When a (001) slab of TaV5W6 (Immm) (d_slab = 19.6 Å) is calculated with HSE, the work function φ is 4.97 eV. We ran HSE on a (100) slab of Nb5V (C2/m) (d_slab = 9.7 Å) and found that its work function φ is 3.65 eV. When a (110) slab of Ni5CuAl4 (P4/mmm) (d_slab = 8.1 Å) is calculated with LDA, the work function φ is 4.89 eV. When a (010) slab of Ni2Cu13 (P-1) (d_slab = 10.7 Å) is calculated with HISS, the work function φ is 4.46 eV. We ran LDA on a (0001) film of Pt2Au (about 14 Å thick ({111} on the underlying cubic axes), with Ni for the outermost Pt) (remark: doubtful) and found that its work function φ is 5.36 eV. We ran HSE on a (110) slab of Y2IrIn (P4/mmm) (d_slab = 7.3 Å) and found that its work function φ is 3.60 eV. We ran r²SCAN on a (100) slab of YCuBC (P4/nmm) (d_slab = 8.9 Å) and found that its work function φ is 3.67 eV. When a (010) slab of Sc3GeTe2 (Fddd) (d_slab = 8.5 Å) is calculated with LDA, the work function φ is 3.95 eV.